At the rev-vdW-DF2 level, an adlayer of CO on the Si termination of CoSi2(111) (1.12 nm² cell) shows an electron work function at a surface coverage of 0.9 nm⁻² of 5.25 eV, a mean Bader partial charge summed over each adsorbate, at 0.9 adsorbates per square nanometer of -0.30 e, an electron work function at a surface coverage of 3.6 nm⁻² of 5.38 eV, a mean Bader partial charge summed over each adsorbate, at 3.6 adsorbates per square nanometer of -0.29 e, an electron work function at a surface coverage of 5.4 nm⁻² of 5.45 eV and a mean Bader partial charge summed over each adsorbate, at 5.4 adsorbates per square nanometer of -0.28 e.
At the r²SCAN level, a vacancy–phosphorus defect pair (V_Si–P_Si) in β-silicon nitride (P6_3/m) (in its lowest form at each charge) (remark: not checked against measurements) shows a min eig(Pij), elastic dipole tensor, q = -3, EF − E_VBM = 0 (positive for expansion) of -4.3 eV, an elastic dipole tensor, middle principal component, q = -3, EF at VBM, positive if the defect expands the lattice of 5.7 eV and a most positive principal value of the elastic dipole tensor for charge state -3, Fermi level pinned at the VBM (positive for an expansive defect) of 14.7 eV.
According to CCSD(T)//ωB97X-D3(BJ), the gas-phase dissociative ionization e⁻ + Zn(NHMe) → Zn⁺ + NHMe + 2 e⁻ (remark: not checked against measurements) has a thermochemical onset at 0 K of 10.11 eV.
According to ωB97M-V//ωB97X-D3(BJ), the gas-phase dissociation Hf(SiMe3)Cl3⁺ → HfCl3 + SiMe3⁺ (remark: not checked against measurements) has a reaction energy for dissociation at 0 K of 0.82 eV.
According to transition-state theory on PBEsol, an isolated Ni adatom on one pseudomorphic Ni layer grown on Cu(111) (remark: not checked against measurements; the added element's arrangement is assumed) has a single-path hopping rate in the most favorable direction at 25 °C of 8.1e+10 s⁻¹.
According to LAK on r2SCAN geometries, a Ga atom (bonded to 5 O; 2.57 Å from the defect) at interstitial H (charge +1; as a hydroxyl; nearest metals Ga at 2.2 Å, Ga at 2.3 Å, Ga at 2.6 Å, Ga at 2.9 Å and Ga at 2.9 Å) in amorphous form of Ga2O3 (remark: such values missed their lab check; a learned potential made the glass; includes a lasting rearrangement of the glass) has a C_Q (e²qQ/h) of ⁷¹Ga of 14.3 MHz.
At the RPBE//r2SCAN+rVV10 level, the etch step (*O)3Si(OH) + HF(g) + HF(g) → (*O)3SiF + HF(g) + H2O(g) (HF replacing OH, with a second HF as the proton's relay) on α-quartz SiO2(10-10) with 7.6 vicinal silanols per nm² (1.31 nm² cell) (remark: r2SCAN+rVV10 missed its lab check on barriers) shows an activation energy from the adsorbed state of 1.43 eV, an ETS (relative to separated reactants) of 0.75 eV, a ΔE‡_rev (adsorbed products → TS) of 1.25 eV and an effective activation energy Ea,eff (largest rise from any state to any subsequent state, desorption included) of 1.52 eV.
According to r2SCAN on HSE06 geometries, a nitrogen–carbon defect pair (N_O–C_O) in monoclinic hafnia (charge +2, spin 1/2, on the O site with 3 Hf at a mean 2.08 Å and the O site with 3 Hf at a mean 2.08 Å, about C1 symmetry, nucleus: O with 4 Hf at 2.07 to 2.31 Å, 4.05 Å from the atom with the most spin) (remark: in a test radical the isotropic part was over 25% off the all-electron value) has a ¹⁷O hyperfine coupling (Axx + Ayy + Azz)/3 of -8.18 MHz and an anisotropic ¹⁷O hyperfine coupling constant b (A∥ = a + 2b) of -2.58 MHz.
According to scalar-relativistic MP2, a neutral Te atom interacting with a neutral Cs atom in vacuum (lowest electronic state found, relative to the separate atoms) (remark: not checked against measurements) has an interaction energy ΔE_int at 2.4 Å of 0.756 eV, an interaction energy ΔE_int at 2.6 Å of -0.809 eV and an interaction energy ΔE_int at 2.8 Å of -1.604 eV.
At the rev-vdW-DF2 with HSE06 band edges level, interstitial Ta in YAG (Y3Al5O12) (Ia-3d) (with the pure elements as reservoirs) (remark: a lower state may be missing; an unsure finite-size correction; not checked against measurements) shows a ΔHf (EF = E_VBM + Eg/2) of 4.36 eV and an energetically most favorable charge state, Fermi level halfway between VBM and CBM of 4 e.
At the ωB97M-V//ωB97X-D3(BJ) (ωB97X-V for some structures) level, the vapor-phase conversion of Ru(C6H6) into RuH(C6H6)I via HI oxidative addition (remark: this method missed its lab check on activation energies) shows an enthalpy of activation at 298 K (triplet pathway, from separated reactants) of -61.2 kJ mol⁻¹.
According to r2SCAN+rVV10, the reaction O-H* + MoCl5 → O-MoCl4* + HCl at a full inhibitor layer of hexafluoroacetylacetone (enol) (bound by Hhfac + OH* → C5HO2F6* + H2O; 2.7 per nm²) on a-Al2O3 (7.2 OH/nm²) (1.11 nm² cell) (remark: one patch of a glass that a learned potential made; the slab has a lower form) has a Bader charge of the reacting O atom at the transition state of -1.26 e, a Bader charge of the reacting H atom at the transition state of 0.49 e, a Bader charge of the reacting Mo atom at the transition state of 2.21 e and a Bader charge of the reacting Cl atom at the transition state of -0.47 e.
At the ωB97M-V//PBE0-D3(BJ) level, the gas-phase reaction Hf(NMe2)3(NiPr2) → HfH(NMe2)3 + iPrN=CMe2 (remark: not checked against measurements; the saddle lies below the separated products) shows a HTS − H_reactants at 298 K, single step of 151.0 kJ mol⁻¹, an activation Gibbs energy ΔG‡ at 298 K and 1 bar for a single step of 157 kJ mol⁻¹, an activation Gibbs energy ΔG‡ at 500 K and 1 bar for a single step of 159 kJ mol⁻¹ and an activation Gibbs energy ΔG‡ at 700 K and 1 bar for a single step of 160 kJ mol⁻¹.
According to optB88-vdW//rev-vdW-DF2, the reaction Al(CH3)2ClF* → Al(CH3)2F* + Cl* on Al/Ir-terminated IrAl(110) (remark: the same calculation in rev-vdW-DF2 missed its lab check; only an estimate, as no saddle converged) has an ETS − EIS, with the adsorbed reactant as initial state of 0.54 eV.
At the transition-state theory on optB88-vdW//r2SCAN+rVV10 level, the reaction [C6H6N]* + Ru(EtCp)2 → EtCp* + [C6H6N]Ru(EtCp) (Ru(EtCp)2 = bis(ethylcyclopentadienyl)ruthenium) at a full inhibitor layer of aniline (bound by aniline + OH* → C6H6N* + H2O; 3.6 per nm²), less one molecule per cell, on model of the native oxide film on cobalt, wurtzite CoO(0001) with bridging OH at a surface density of 5.7 nm⁻² (1.40 nm² cell, gas at 10 Pa) (remark: not checked against measurements; from a constrained structure, not a true saddle; this method nearly closes the oxide's gap; with estimated vibrations) shows a log10 of the net rate per site in s⁻¹ at 150 °C, for this reaction in the absence of competing ones of -30.8, a log10 of the net rate per site in s⁻¹ at 250 °C, for this reaction in the absence of competing ones of -23.5 and a log10 of the net rate per site in s⁻¹ at 350 °C, for this reaction in the absence of competing ones of -19.3.
At the HSE06 (partly with r2SCAN force constants) + T-matrix and Boltzmann transport level, nitrogen incorporated on the oxygen sublattice in cubic magnesia (Fm-3m) (charge +1, 2 unpaired electrons, no free-carrier scattering, 1e20 defects/cm³) (remark: the same calculation in r2SCAN missed its lab check on dopants that give free carriers; the defect's scattering is probably a little low; leaves out scattering by the defect's spin or reorientation) shows a mean phonon scattering rate at 2 THz due solely to defect-induced IFC changes of 3.0 ns⁻¹, a mean phonon scattering rate at 3 THz due solely to defect-induced IFC changes of 16 ns⁻¹, a mean phonon scattering rate at 4 THz due solely to defect-induced IFC changes of 48 ns⁻¹, a mean phonon scattering rate at 6 THz due solely to defect-induced IFC changes of 110 ns⁻¹, a mean phonon scattering rate at 8 THz due solely to defect-induced IFC changes of 140 ns⁻¹ and a mean phonon scattering rate at 12 THz due solely to defect-induced IFC changes of 130 ns⁻¹.
At the r²SCAN level, an O atom (bonded to 4 Zn; 3.41 Å from the defect) at interstitial H (charge +1; as a hydroxyl; nearest metals Zn at 2.4 Å, In at 2.5 Å, Zn at 2.6 Å, In at 2.6 Å and In at 2.7 Å) in non-crystalline In-Zn oxide of metal composition In:Zn = 1:1 (remark: such values missed their lab check; a learned potential made the glass) shows a ¹⁷O quadrupole coupling constant (C_Q) of 2.57 MHz and an EFG tensor asymmetry of 0.20.
At the r2SCAN+rVV10 level, P21/c HfO2 co-doped with 12.5% Nb on the cation sublattice and 6.25% N on the anion sublattice (stress-free, one quasi-random Hf28Nb4O60N4 cell) shows a N effective coordination number of 3.7 and an average bond length of N of 2.108 Å.
At the harmonic transition-state theory on optB88-vdW//rev-vdW-DF2 level, the reaction Co(acac)* + H* → Co* + Hacac* on Co(0001) (Hacac: acetylacetone (enol), acac: acetylacetonate) (remark: the same calculation in rev-vdW-DF2 missed its lab check on barriers; only an estimate, as no saddle converged) shows a log10 of the forward rate coefficient in s⁻¹ per surface site at 200 °C, for unit coverages of the reactants of -2.4, a log10 of the forward rate coefficient in s⁻¹ per surface site at 300 °C, for unit coverages of the reactants of 0.3, a log10 of the forward rate coefficient in s⁻¹ per surface site at 400 °C, for unit coverages of the reactants of 2.2 and a log10 of the site-normalized backward rate constant in s⁻¹ at unit coverages, 300 °C of 8.4.
At the r²SCAN level, a Zn atom (bonded to 4 O; 3.61 Å from the defect) at an O vacancy holding one H (charge -1; as H on metal; the missing O was bonded to 1 In and 2 Zn; nearest metals Zn at 1.8 Å, In at 2.1 Å, Zn at 2.8 Å, Zn at 2.8 Å and Zn at 3.0 Å) in a-InGaZnO (In:Ga:Zn = 1:3:6) (remark: such values missed their lab check; a learned potential made the glass; it may ionize in a larger cell; metals trap two of the electrons, and in HSE06 such forms are almost never as stable as charge +1) shows a nuclear quadrupole coupling constant C_Q of ⁶⁷Zn of 15.4 MHz and an EFG tensor asymmetry of 0.52.
At the B2GP-PLYP-D3(BJ)//ωB97X-D3(BJ) level, the gas-phase dissociative electron attachment e⁻ + ZrF2(NMe2)2 → ZrF(NMe2)2⁻ + F (remark: not checked against measurements) shows a thermochemical onset at 0 K of 6.37 eV.
At the TASK level, O vacancy near the amorphous ZrO2/amorphous Al2O3 interface (3.0 Å into the amorphous Al2O3 from interface 1, at a site bonded to 3 Al) (remark: one site in one model; a metastable level in HSE06; the same calculation in HSE06 missed its lab check) shows a defect level (+1/0) above EV of a-ZrO2 of 3.48 eV.
According to LAK on r2SCAN geometries, a Zn atom (bonded to 4 O; 3.41 Å from the defect) at an O vacancy holding two H (charge 0; as two H on metals; the missing O was bonded to 1 Ga and 3 Zn; nearest metals Zn at 1.6 Å, Ga at 1.9 Å, Zn at 1.9 Å, Zn at 3.0 Å and Zn at 3.2 Å) in amorphous Ga-Zn oxide (Ga:Zn = 1:2) (remark: such values missed their lab check; a learned potential made the glass) has a nuclear quadrupole coupling constant C_Q of ⁶⁷Zn of 33.1 MHz.
According to r²SCAN, δ-yttrium dihydride (Fm-3m) (r2SCAN structure) has a ρ₀λ product (constant mean free path approximation) of 15.1 ×10⁻¹⁶ Ω m².